Within revPBE, hexagonal MoFeB (space group P-62m) (on the lattice of NbFeB) is found to have a density of states N(E) averaged over approximately E$_F$ ± 0.2 eV of 0.558 states/eV per atom and a spin polarization around the Fermi energy of 9.48 %. cubic lanthanum dialuminide (LaAl$_2$) (space group Fd-3m) (on the lattice of CaAl2) was studied in DFT-r2SCAN, where its density of states N(E) averaged over approximately E$_F$ ± 0.2 eV equals 0.548 states/eV per atom. orthorhombic VNCl (space group Cmmm) (at 6 GPa) was studied in r²SCAN+D3(BJ)-ATM, where its density of states N(E) averaged over approximately E$_F$ ± 0.2 eV equals 0.200 states/eV per atom, its spin polarization around the Fermi energy equals 50.48 % and its largest on-site spin moment equals 0.931 μB. Within RPBE, orthorhombic TiIrO$_4$ (space group Cmmm) (+5.4% shear strain between [010] and [100]) is found to have a density of states N(E) averaged over approximately E$_F$ ± 0.2 eV of 0.401 states/eV per atom.